Computed values

r2SCAN predicts that B11 CuTi (remark: doubtful: it includes the strain energy of another functional's geometry) has a relative energy E_rel (reference: P-6m2 structure) of -314.1 meV/atom.
PBEsol gives Ge2STe (space group Cm, No. 8) (-4.5% uniaxial strain along [010]) a longest Ge–neighbour distance in the first coordination sphere of 3.091 Å and a ⟨ε⊥⟩ of 1.629 %.